Simulation summary

According to r²SCAN, Vac_{Pd}[0] in Heusler Pd2TiSn in Fm-3m (in the palladium-rich limit) (remark: Another defect let the crystal relax to a form that is 5 meV per atom lower, so the crystal may be unstable, though in a metal so small a gain may come from the sampling of k-points) has a defect formation energy of 0.90 eV.
At the r2SCAN+rVV10 with HSE06 band edges level, N_{S} in GeAsS in Pnna shows a FWHM at 300 K of the luminescence from electron capture by a centre of charge 0 of 0.33 eV.
At the r²SCAN level, a (001)-oriented surface of BaRu2P2 in I4/mmm (outermost layer half a layer of Ba, subsurface P) shows a work function of 1.50 eV.
According to HSE, the Si_{In}–Si_{In} center in CuAu-type InGaAs2 (ordered alloy structure) has a net spin moment at charge +2 of 0 μ_B.
At the r2SCAN with HSE06 band edges level, Te_{As} in Ta4Co5As5 in I-4 (2c site at fractional coordinates (0, 0.5, 0.25), growth optimized for forming this defect) shows a defect formation enthalpy with the Fermi energy at midgap of 0.20 eV.
At the r²SCAN level, diffusion of interstitial Cl in zinc telluride (ZnTe) (+1 charge state) (remark: The final single points moved r2SCAN's barrier by -0.15 eV, so it depends on the k-points, or on which electronic state a run finds) shows a barrier to long-range migration in three dimensions of 0.57 eV.
According to r2SCAN+rVV10 with HSE06 band edges, Vac_{In} in Cu2In2Te3S in C2 has a N_unpaired (q = -1) of 0.00, a N_unpaired (q = -2) of 1 and a N_unpaired (q = -3) of 0.00.
At the r2SCAN+rVV10 level, a (001)-oriented surface of Ba2La2Se5 in Cmce (outermost layer half a layer of Ba2Se, subsurface LaSe2, from the bulk band edges) shows a VBM depth below vacuum of 4.22 eV.
According to HSE, the C_{O}–Cu_{i} center in monoclinic hafnium(IV) oxide in P2_1/c (remark: a level of C_O–Cu_i may be missing) has a net spin moment at charge 0 of 1 μ_B and a net spin moment at charge -1 of 0 μ_B.
At the r²SCAN level, a (001)-oriented surface of HfVGe in P4/nmm (outermost layer Hf, subsurface Ge) shows a sphere-integrated magnetic moment of the topmost vanadium atoms of 0.75 μ_B.
According to r²SCAN, diffusion of the Cr_{Ti}-Vac_{Ti} complex in C54 titanium disilicide in Fddd has a migration energy along [0 1 1] of 4.00 eV, a highest transition-state energy among solute hops of 3.50 eV and an activation barrier for 3D migration (upper bound) of 4.59 eV.
At the r2SCAN+rVV10 level, CoPt2Se6 in C2/m shows a monolayer thickness excluding van der Waals radii of 2.78 Å, a layer-to-layer distance in the crystal of 5.50 Å and a min. interlayer contact length of 3.43 Å.
At the r2SCAN+rVV10 with HSE06 band edges level, O_{F} in RhSF in P3m1 shows a (-/0) thermodynamic transition level above the valence band edge of 0.86 eV and a (-/0) thermodynamic transition level below the conduction band edge of 1.19 eV.
At the r²SCAN level, a (100)-oriented surface of Nb2Si in Pnma (outermost layer Nb, subsurface Nb and, on the other side, outermost layer Nb, subsurface 2 Si) shows a mean specific surface energy of 2.85 J/m2 and an average tensile surface stress (τ_11 + τ_22)/2 of 2.4 N/m.
At the DD-RSH-CAM level, Mg on La's site in La2O2Se in P-3m1 (remark: further charges may be stable) shows a (-/0) thermodynamic transition level above the valence band edge of 0.67 eV and a (-/0) thermodynamic transition level below the conduction band edge of 3.26 eV.
According to HSE, Vac_{Sb} in YNiSb in F-43m has a (0/+) thermodynamic transition level above the valence band edge of 0.41 eV and a (0/+) thermodynamic transition level below the conduction band edge of 0.03 eV.
At the r2SCAN with HSE06 band edges level, Vac_{Sb} in LaZnSbO in P4/nmm (at the chemical potential limit most favorable to the defect) shows a charge-state +1 formation energy (E_F at the VB maximum) of 0.95 eV, a charge-state -1 formation energy (E_F at the VB maximum) of 1.89 eV, a charge-state -2 formation energy (E_F at the VB maximum) of 2.64 eV and a charge-state -3 formation energy (E_F at the VB maximum) of 3.52 eV.
According to r2SCAN with HSE06 band edges, interstitial O in CoBO3 in R-3c (in equilibrium with the phases into which the crystal would decompose) (remark: further charges may be stable) has a defect formation enthalpy with the Fermi energy at midgap of 4.47 eV.
According to r2SCAN+rVV10, a (001)-oriented surface of stannous sulfide (SnS) in Cmcm (outermost layer SnS, subsurface SnS) has a mean tensile surface stress (τ_11 + τ_22)/2 of 0.0 N/m.
At the r2SCAN with HSE06 band edges level, Li_{Sr} in distrontium stannate (Sr2SnO4) in Cmce (at the chemical potential limit most favorable to the defect) shows a charge-state +1 formation energy (E_F at the VB maximum) of 1.95 eV, a charge-state 0 formation energy (E_F at the VB maximum) of 2.24 eV and a charge-state -1 formation energy (E_F at the VB maximum) of 3.41 eV.
According to r2SCAN with HSE06 band edges, Ge_{Ca} in CaGe4O9 in C2 (at the chemical potential limit most favorable to the defect) has a charge-state +2 formation energy (E_F at the VB maximum) of -2.26 eV, a charge-state +1 formation energy (E_F at the VB maximum) of -0.44 eV and a charge-state 0 formation energy (E_F at the VB maximum) of 1.41 eV.
According to r2SCAN+rVV10, a (011)-oriented surface of Sb2S6O21 in P-1 (outermost layer 2 O, subsurface O) has a surface formation energy of 0.27 J/m2.
At the r2SCAN+U level, Va_{V}[0] in Magnéli phase V7O13 (2i, frac. coords. 0.22 0.78 0.55, μ_V at the V-rich limit) shows a defect formation energy of 4.05 eV.
At the HSE level, Sn_{Sb} in diantimony trisulfide (Sb2S3) in C2/m (Wyck. 4i, x/a = 0.13, y/b = 0, z/c = 0.49) shows a (-/+) thermodynamic transition level above the valence band edge of 0.68 eV and a (-/+) thermodynamic transition level below the conduction band edge of 0.93 eV.
At the r2SCAN+rVV10 level, the (110) surface of La2Sb in I4/mmm (ending in half a plane of La over LaSb) shows a mean tensile surface stress (τ_11 + τ_22)/2 of 0.7 N/m.
At the r²SCAN level, a (010)-oriented surface of Ca2HfS4 in Cmmm (outermost layer S, subsurface 2 Ca, from the bulk band edges) shows an electron affinity χ of 3.32 eV.
At the r2SCAN+rVV10 level, a (01-15)-oriented surface of SnGe7Te8 in R3m (outermost layer 4 Ge, subsurface 4 Te, from the bulk band edges) shows a VBM depth below vacuum of 4.40 eV.
At the r2SCAN with HSE06 band edges level, interstitial F in Ba3NF3 in P21/m (remark: further charges may be stable) shows a (-/0) thermodynamic transition level above the valence band edge of 0.69 eV and a (-/0) thermodynamic transition level below the conduction band edge of 1.59 eV.
At the r²SCAN level, a (100)-oriented surface of Sc4BiS2 in Cmcm (outermost layer Sc4BiS2, subsurface Sc4BiS2) shows a mean tensile surface stress (τ_11 + τ_22)/2 of 0.3 N/m.
At the HSE level, Cr_{Mg} in Ba2MgBiSb in Cmc2_1 shows a (0/+) thermodynamic transition level above the valence band edge of 0.01 eV, a (0/+) thermodynamic transition level below the conduction band edge of 1.19 eV, a (-/0) thermodynamic transition level above the valence band edge of 0.45 eV and a (-/0) thermodynamic transition level below the conduction band edge of 0.74 eV.
According to HSE, the As_{Si}–Cl_{i} center in elemental silicon (Si) has a net spin moment at charge +2 of 0 μ_B and a net spin moment at charge 0 of 0 μ_B.
According to r2SCAN with HSE06 band edges, La_{Zr} in pyrochlore-type lanthanum zirconium oxide has a FWHM at 300 K of the luminescence from electron capture by a centre of charge 0 of 0.69 eV.